At the MACE-MPA-0 (machine-learned potential) level, a LaAg$_2$Al$_2$(100) slab (I4/mmm) (9.0 Å slab) shows an E$_{surf}$ of 0.97 J m⁻².
At the LDA level, the (100) surface of RbNaZnS2 (C2/c) (10.1 Å film) (remark: doubtful: it includes the strain energy of another functional's geometry) shows an E$_{surf}$ of 0.58 J m⁻².
At the WC level, a MoIr$_2$Al(110) slab (P4/mmm) (8.0 Å slab) (remark: doubtful: it includes the strain energy of another functional's geometry) shows an E$_{surf}$ of 3.01 J m⁻².
According to r²SCAN+SOC, a Ti$_3$AsSe$_3$(0001) slab (P6$_3$/m) (8.8 Å slab) (remark: doubtful: it includes the strain energy of another functional's geometry) has an E$_{surf}$ of 0.96 J m⁻².
According to PBEsol, a Ti$_3$Pt$_2$NiSi$_3$(100) slab (Imm2) (8.1 Å slab) has an E$_{surf}$ of 2.36 J m⁻².
According to PET-OMat-S (machine-learned potential), the (110) surface of V2MoMn (Fm-3m) (6.2 Å film) has an E$_{surf}$ of 2.83 J m⁻².
According to MEAM (force field), a VCo$_8$(110) slab (I4/mmm) (15.7 Å slab) has an E$_{surf}$ of 2.20 J m⁻².
At the PBEsol level, a FePd$_3$(11-20) slab (R-3m) (5.4 Å slab) shows an E$_{surf}$ of 2.05 J m⁻².